Calculated properties

a-HfO2 (6.7 OH/nm²), reaction O-H* + Y(MeCp)3 → O-Y(MeCp)2* + MeCpH (Y(MeCp)3 = tris(methylcyclopentadienyl)yttrium), 1.19 nm² periodic slab, gas held at 10 Pa by transition-state theory on ωB97M-V//r2SCAN+rVV10 (remark: r2SCAN+rVV10 missed its lab check on sticking probabilities; a lower path may exist; crowded by its periodic images; one patch of a glass that a learned potential made) → log10 of the net rate per site in s⁻¹, ignoring competing reactions (150 °C) 3.1, log10 of the net rate per site in s⁻¹, ignoring competing reactions (250 °C) 3.9, log10 of the net rate per site in s⁻¹, ignoring competing reactions (350 °C) 3.2, log10 of the net rate per site in s⁻¹, ignoring competing reactions (450 °C) 2.4